Simulation summary

compound, method, remark, result
"SnS (dopant: Na, doping density: 10^19.55/cm³, growth: 550 °C at anion share 1)", HSE (33% exact exchange) defect energies in mass action, -, decimal logarithm of the hole number density per cubic centimetre 19.60; log10 of the number of compensating elementary charges per cm³ 15.28; dopant chemical potential relative to saturation -0.120 eV
"SnSe:Na,Pb ([Na] = 10^18.63 cm⁻³, [Pb] = 10^19.4 cm⁻³) grown at 300 °C with anion share 1", VASP (PBEsol with hybrid band edges), -, decimal logarithm of the hole number density per cubic centimetre 18.64; acceptor energy level 0.00163 eV; dopant chemical potential relative to saturation -0.188 eV
"SiGe:Ga (40% Ge, N_Ga = 10^20 cm⁻³, T_growth = 750 °C)", VASP (PBEsol with hybrid band edges), -, decimal logarithm of the hole number density per cubic centimetre 20.00; acceptor energy level 0.0291 eV; log10 of the number of compensating elementary charges per cm³ 15.25
"GeSi:Ga (40% Si, N_Ga = 10^20 cm⁻³, T_growth = 900 °C)", VASP (PBEsol with hybrid band edges), -, decimal logarithm of the hole number density per cubic centimetre 20.00; log₁₀ of the solubility C_sol in cm⁻³ 20.35; dopant chemical potential relative to saturation -0.194 eV
germanium containing 10^20.22 gallium atoms per cm³ and grown at 600 °C, VASP (PBEsol with hybrid band edges), -, decimal logarithm of the hole number density per cubic centimetre 20.22
"CdTe with 50% ZnTe, doped with 10^18.13 cm⁻³ P, grown at 750 °C with anion share 0.15 and 10^0 bar of hydrogen, annealed at 400 °C", VASP (PBEsol with hybrid band edges), -, decimal logarithm of the hole number density per cubic centimetre 17.91; acceptor energy level 0.0472 eV; log10 of the number of compensating elementary charges per cm³ 17.28; dopant chemical potential relative to saturation -0.160 eV
"4H-SiC, doped with 10^16 cm⁻³ Al, grown at 1500 °C with anion share 1", our DFT code (r²SCAN), -, decimal logarithm of the hole number density per cubic centimetre 15.93; dopant chemical potential relative to saturation -2.03 eV
"GaSe, doped with 10^17.75 cm⁻³ Cd, grown at 650 °C with anion share 1", VASP (PBEsol with hybrid band edges), -, decimal logarithm of the hole number density per cubic centimetre 16.61; acceptor energy level 0.177 eV; dopant chemical potential relative to saturation 0.313 eV
"(Be, Te)-codoped GaAs (10^20.3 and 10^18.2 cm⁻³, respectively) grown at 600 °C, an anion share of 0.55 and a hydrogen partial pressure of 10^0 bar", VASP (PBEsol), -, decimal logarithm of the hole number density per cubic centimetre 20.30; log₁₀ of the solubility C_sol in cm⁻³ 20.54; dopant chemical potential relative to saturation -0.130 eV
"450 °C-annealed AlAs with a GaAs content of 40% and beryllium doping of 10^19.45 cm⁻³ (growth conditions: 900 °C, anion share 0.66, 10^−1 bar hydrogen)", our DFT code (r²SCAN), -, decimal logarithm of the hole number density per cubic centimetre 19.45; dopant chemical potential relative to saturation -0.451 eV
"ZnTe with 10% CdTe, doped with 10^16.7 cm⁻³ Cu and 10^17.4 cm⁻³ O, grown at 700 °C with anion share 1", VASP (PBEsol), -, decimal logarithm of the hole number density per cubic centimetre 18.73; acceptor energy level 0.0621 eV; log10 of the number of compensating elementary charges per cm³ 12.38; log₁₀ of the solubility C_sol in cm⁻³ 20.27; dopant chemical potential relative to saturation 0.660 eV
"GaP (dopant: Mg, doping density: 10^17/cm³, growth: 900 °C at anion share 0)", our DFT code (r²SCAN), -, decimal logarithm of the hole number density per cubic centimetre 16.98; acceptor energy level 0.0392 eV; dopant chemical potential relative to saturation -0.554 eV
"CuGaSe2, doped with 10^20.7 cm⁻³ Zn, grown at 950 °C with anion share 1 and copper share 1", HSE (33% exact exchange) defect energies with mass action, -, decimal logarithm of the hole number density per cubic centimetre 20.00; log10 of the number of compensating elementary charges per cm³ 20.31; log₁₀ of the solubility C_sol in cm⁻³ 20.86; dopant chemical potential relative to saturation -0.0404 eV
"CdTe (dopant: P, doping density: 10^17.2/cm³, growth: 1000 °C at anion share 0.5)", VASP (PBEsol with hybrid band edges), -, decimal logarithm of the hole number density per cubic centimetre 17.31; acceptor energy level 0.0498 eV; log10 of the number of compensating elementary charges per cm³ 16.16; dopant chemical potential relative to saturation -0.593 eV
"WS₂ (dopant: Nb, doping density: 10^20.7/cm³, growth: 650 °C at anion share 0.75)", VASP (PBEsol), -, decimal logarithm of the hole number density per cubic centimetre 20.70; acceptor energy level 0.110 eV; dopant chemical potential relative to saturation 0.0610 eV
"SnSe, doped with 10^18.5 cm⁻³ Ag, grown at 360 °C with anion share 1", VASP (PBEsol with hybrid band edges), -, decimal logarithm of the hole number density per cubic centimetre 18.48; log10 of the number of compensating elementary charges per cm³ 14.94; log₁₀ of the solubility C_sol in cm⁻³ 18.64; dopant chemical potential relative to saturation -0.0261 eV
"AlAs:Cd,Te ([Cd] = 10^19 cm⁻³, [Te] = 10^18.7 cm⁻³) grown at 900 °C with anion share 0.85", VASP (PBEsol with hybrid band edges), -, decimal logarithm of the hole number density per cubic centimetre 17.56; log₁₀ of the solubility C_sol in cm⁻³ 18.97; dopant chemical potential relative to saturation 0.0186 eV
4H-SiC co-doped with Al (10^20.4 cm⁻³) and Ge (10^19.8 cm⁻³) and grown at 2200 °C with an anion share of 0.9, VASP (PBEsol), -, decimal logarithm of the hole number density per cubic centimetre 20.40; dopant chemical potential relative to saturation -0.286 eV
"GaSb, doped with 10^19.18 cm⁻³ Be, grown at 400 °C with anion share 0.4", VASP (PBEsol with hybrid band edges), -, decimal logarithm of the hole number density per cubic centimetre 19.18; log10 of the number of compensating elementary charges per cm³ 13.9; dopant chemical potential relative to saturation -0.00339 eV
"SiGe:Ga (10% Ge, N_Ga = 10^20.1 cm⁻³, T_growth = 700 °C)", "HSE (25% exact exchange in Si, 33% in Ge) defect energies with mass action", -, decimal logarithm of the hole number density per cubic centimetre 20.10; dopant chemical potential relative to saturation 0.388 eV
"zinc-doped InAs with a dopant concentration of 10^18.6 cm⁻³, annealed at 375 °C after growth at 800 °C, an anion share of 0.5 and a hydrogen partial pressure of 10^−2.5 bar", VASP (PBEsol), -, decimal logarithm of the hole number density per cubic centimetre 18.68; log10 of the number of compensating elementary charges per cm³ 14.92; log₁₀ of the solubility C_sol in cm⁻³ 20.98; dopant chemical potential relative to saturation -0.818 eV
SnS–SnSe alloy (35% SnSe) doped with Na to 10^19.2 cm⁻³ and grown at 200 °C at anion share 1, our DFT code (r²SCAN), -, decimal logarithm of the hole number density per cubic centimetre 19.24; acceptor energy level 0.00128 eV; dopant chemical potential relative to saturation -0.112 eV
GaAs–GaP alloy (10% GaP) doped with Be to 10^16.91 cm⁻³ and grown at 670 °C at anion share 0.1, VASP (PBEsol with hybrid band edges), -, decimal logarithm of the hole number density per cubic centimetre 16.89; log10 of the number of compensating elementary charges per cm³ 12.05; log₁₀ of the solubility C_sol in cm⁻³ 19.01; dopant chemical potential relative to saturation -0.785 eV
"GaAs:Zn,S ([Zn] = 10^20.52 cm⁻³, [S] = 10^17.3 cm⁻³) grown at 1000 °C with anion share 0.68", our DFT code (r²SCAN), -, decimal logarithm of the hole number density per cubic centimetre 20.52; log10 of the number of compensating elementary charges per cm³ 17.08; log₁₀ of the solubility C_sol in cm⁻³ 20.82; dopant chemical potential relative to saturation -0.225 eV
"BP (dopant: Be, doping density: 10^19.1/cm³, growth: 1100 °C at anion share 0.7)", VASP (PBEsol with hybrid band edges), -, decimal logarithm of the hole number density per cubic centimetre 18.91; log10 of the number of compensating elementary charges per cm³ 15.75; dopant chemical potential relative to saturation 0.240 eV
"arsenic-doped WSe₂ with a dopant concentration of 10^17.1 cm⁻³, annealed at 425 °C after growth at 900 °C, an anion share of 0.3 and a hydrogen partial pressure of 10^−3.5 bar", VASP (PBEsol with hybrid band edges), -, decimal logarithm of the hole number density per cubic centimetre 16.44; dopant chemical potential relative to saturation -0.657 eV
cubic-phase BN containing 10^18.5 Be atoms/cm³ after growth in 10^0 bar of hydrogen at 1600 °C (anion share 1), our DFT code (r²SCAN), "hydrogen from H2 or its compound with the anion, whichever gives it the lower chemical potential", decimal logarithm of the hole number density per cubic centimetre 17.82; dopant chemical potential relative to saturation -0.835 eV
"InAs with 47% GaAs, doped with 10^18.5 cm⁻³ Zn, grown at 850 °C with anion share 0.2 and 10^−1 bar of hydrogen, annealed at 400 °C", VASP (PBEsol), -, decimal logarithm of the hole number density per cubic centimetre 18.57; acceptor energy level 0.0181 eV; dopant chemical potential relative to saturation -0.798 eV
GaAs–AlAs alloy (35% AlAs) doped with Be to 10^17.55 cm⁻³ and grown at 600 °C at anion share 0.42, VASP (PBEsol with hybrid band edges), -, decimal logarithm of the hole number density per cubic centimetre 17.48; acceptor energy level 0.0373 eV; log10 of the number of compensating elementary charges per cm³ 12.28; dopant chemical potential relative to saturation -0.418 eV
"niobium-doped WSe₂ with a dopant concentration of 10^20.5 cm⁻³, annealed at 425 °C after growth at 1100 °C, an anion share of 0.3 and a hydrogen partial pressure of 10^−3.5 bar", HSE06 defect energies with mass action, -, decimal logarithm of the hole number density per cubic centimetre 20.50; log₁₀ of the solubility C_sol in cm⁻³ 21.03; dopant chemical potential relative to saturation -0.353 eV
"B-doped diamond (C) with a dopant concentration of 10^20.38 cm⁻³, annealed at 575 °C after growth at 1700 °C and a hydrogen pressure of 10^−3 bar", "HSE (25% exact exchange, 33% in cubic BN) defect energies in mass action", "hydrogen from H2 or its compound with the anion, whichever gives it the lower chemical potential", decimal logarithm of the hole number density per cubic centimetre 19.82; log₁₀ of the solubility C_sol in cm⁻³ 19.82; dopant chemical potential relative to saturation 0.520 eV
"GaSb, doped with 10^19.38 cm⁻³ Zn, grown at 400 °C with anion share 0.6 and 10^−1 bar of hydrogen, annealed at 400 °C", our DFT code (r²SCAN), -, decimal logarithm of the hole number density per cubic centimetre 19.38; acceptor energy level 0.0106 eV; dopant chemical potential relative to saturation -0.564 eV